DFT results

compound & symmetry & system & functional & remark & result \\
\hline
polar Pca2₁ phase of HfO$_{2}$ with 12.5 cat.% Ga and 12.5 cat.% Nb & - & stress-free, one quasi-random Hf24Ga4Nb4O64 cell, single domain, axis 1 the long one and 3 along the polarization as counted from fluorite & DFT-PBEsol & not checked against measurements; uncertain, as one strain is very soft & d31 -11.7 pm/V; d32 -2.2 pm/V; d15 -9.4 pm/V; d24 11.6 pm/V \\
gaseous SrI & - & name: strontium monoiodide & ωB97M-V//ωB97X-D3(BJ) & not checked against measurements; probably a little low, as the bonds to iodine come out too short & anion vertical detachment energy 1.26 eV \\
oxidation of the Ge–H bond in GeF$_{3}$-H by peracetic acid in aqueous solution & - & 3 further explicit waters, etchant at 1 mol/L, multistep oxidation & r2SCAN-D4/SMD//B3LYP-D4 & this method missed its lab check; the change with temperature is unreliable; ωB97M-V's barriers for Ge and SiGe are far above those from measured etch rates & base-10 logarithm of the per-bond Eyring rate in s⁻¹ at 80 °C and an etchant concentration of 1 mol L⁻¹ 4.2 \\
the gas-phase dissociation GeMe2F2⁻ → GeMeF2 + CH3⁻ & - & - & ωB97M-V//ωB97X-D3(BJ) & not checked against measurements; the ion is at best metastable; a dipole-bound anion wouldn't show in this basis & ΔE$_{diss}$(0 K) 3.22 eV \\
rock salt Al0.67Sc0.33N with Mg on 2.08% of the cation sites and Ti on 2.08% of the cation sites & - & stress-free, one quasi-random Al30Sc16TiMgN48 cell & DFT (LDA) & not checked against measurements & unit-cell dimension a 4.185 Å \\
W-site Nb paired with a neighbouring Se vacancy in free-standing ML 2H-WSe$_{2}$ & - & - & r2SCAN+rVV10 & such values missed their lab check & acceptor level (0/−) above E$_{v}$ 0.46 eV; acceptor level (0/−) below E$_{c}$ 1.25 eV; (0/-1) transition level referenced to vacuum -4.89 eV \\
fluorinated α-Al2O3(0001), with 10.2 F per nm² & - & reaction Al* + 3 F* + Sn(acac)2(g) → Al vacancy + AlF2(acac)(g) + SnF(acac)(g) at a top Al atom (originally bonded to 3 F and 3 O), in a rebuilt form of the surface, 1.37 nm² cell & HSE06-D3(BJ)//r2SCAN+rVV10 & r2SCAN+rVV10 missed its lab check on which materials etch; the starting site has a lower form; the surface has many rebuilt forms, and lower ones may exist & energy of the overall reaction per atom removed 3.11 eV \\
β-Si$_{3}$N$_{4}$ & - & niobium dopant on a silicon site, net spin 2 μB at charge -1 and 1 μB at charge -2 & HISS & such values missed their lab check & emission FWHM at 0 K for hole capture in charge state -2 0.65 eV \\
chlorine impurity at the Σ5 (310)[001] symmetric tilt boundary in fcc iridium & - & 1.07 solute atoms per nm² & DFT-r2SCAN & this method missed its lab check & energy change on moving the solute from its most stable bulk Ir site to the most stable segregation site (negative if bound) -2.32 eV \\
Co/Ag(111) (single adatom) & - & - & DFT-PBEsol & the same calculation in r2SCAN+rVV10 missed its lab check on barriers & surface migration energy by the hopping mechanism, easiest direction 0.071 eV \\
am-SiO$_{2}$ with a surface OH concentration of 4.1 per nm² & - & N atom (in C12H31MoN4; bonded to 2 C and Mo) of reacted Mo(NtBu)2(NMe2)2 (turned into C12H31MoN4 (with H from the slab, on O)), coverage 0.34 per nm² & r2SCAN ΔSCF on r2SCAN+rVV10 geometries & its lab check passed, but had no case like this; one small patch, and a learned potential made the glass; the surface is metastable, as it has a lower form; other products may be lower & binding energy E$_{b}$ of the nitrogen 1s level with respect to the vacuum level of the surface without adsorbates (calibrated to one measured line) 403.02 eV \\
C + O system (two neutral atoms in free space) & - & lowest electronic state found, head-on collision, by centre-of-mass energy & scalar-relativistic LDA & not checked against measurements & minimum interatomic separation R$_{min}$ in a collision at 1 eV 0.809 Å; minimum interatomic separation R$_{min}$ in a collision at 3 eV 0.794 Å; minimum interatomic separation R$_{min}$ in a collision at 10 eV 0.751 Å; minimum interatomic separation R$_{min}$ in a collision at 30 eV 0.673 Å; minimum interatomic separation R$_{min}$ in a collision at 100 eV 0.539 Å; minimum interatomic separation R$_{min}$ in a collision at 300 eV 0.3803 Å \\
ZrHfO$_{4}$ & Pc, monoclinic & germanium dopant on a hafnium site, polar orthorhombic phase, Hf and Zr in alternate (001) planes, charge -1, spin 1/2, about C1 symmetry, nucleus: O with 1 Hf at 2.09 Å, 2 Zr at 2.10 to 2.22 Å and 1 Ge at 2.39 Å, 2.39 Å from the atom with the most spin & DFT-HSE06 & this charge is never the stable one & ¹⁷O Fermi contact term -26.0 MHz; axial component of the ¹⁷O hyperfine tensor, (A∥ − A$_{iso}$)/2 -6.34 MHz; nuclear quadrupole coupling constant of ¹⁷O -0.97 MHz; asymmetry parameter of the electric-field-gradient (EFG) tensor 0.68; spin density integrated over the atom's Voronoi cell 0.046 electrons; integrated s spin density inside the atomic PAW sphere 0.003 electrons \\
Ge–N bond cleavage in Ge(OH)$_{3}$-NH$_{2}$ (a cluster model of an oxidized germanium nitride surface) by HF in aqueous solution & - & 3 further explicit waters, etchant at 1 mol/L, associative path & ωB97M-V/C-PCM//B3LYP-D4 & this method missed its lab check & reactant-complex free energy at 25 °C, referenced to the free reactants 8.3 kJ mol⁻¹; free energy of the Ge–F bond-forming transition state TS1 relative to the isolated reactants at 25 °C 14.3 kJ mol⁻¹; relative Gibbs energy of the intermediate adduct (25 °C, separated reactants taken as zero) -47.2 kJ mol⁻¹; G$_{rel}$ of the product complex (25 °C, reference: infinitely separated reactants) -52.9 kJ mol⁻¹ \\
InGaZnO$_{4}$ (amorphous) & - & O atom (bonded to 2 In and 1 Ga; to 3 In and 1 Ga without the defect; 2.24 Å from the defect) at an O vacancy (charge +2; the missing O was bonded to 3 In and 1 Ga; nearest metals In at 2.1 Å, Ga at 2.3 Å, In at 2.5 Å, In at 3.0 Å and Ga at 3.3 Å) & HSE06 on r2SCAN geometries & such values missed their lab check; a learned potential made the glass; includes a lasting rearrangement of the glass & C_Q (e²qQ/h) of ¹⁷O 6.40 MHz \\
substrate-free film of 7 cation layers cut parallel to (10-10) from a wurtzite-type AlN crystal (P63mc) & - & bare & one-shot HSE06 on r2SCAN+rVV10 orbitals and geometries & this method missed its lab check; the k-mesh can miss a band edge & IE from the bulk valence band edge (two-face mean) 6.81 eV \\